First-principles data

According to DFT (r2SCAN), an isolated 0.72 nm thick (100) slab of NiAl (space group Pm-3m) (5 atomic layers, Al-terminated on both sides, ordered O adlayer of 6.1 atoms/nm² on the top surface) has a separation of atomic planes 1 and 2 from the top after relaxation of 1.433 Å, a separation of atomic planes 2 and 3 from the top after relaxation of 1.444 Å and a separation of atomic planes 3 and 4 from the top after relaxation of 1.486 Å.
According to DFT (r2SCAN), an isolated 0.89 nm thick (100) slab of Cu (space group Fm-3m) (5 monolayers) has a separation of atomic planes 1 and 2 from the top after relaxation of 1.739 Å, a separation of atomic planes 2 and 3 from the top after relaxation of 1.803 Å and a separation of atomic planes 3 and 4 from the top after relaxation of 1.803 Å.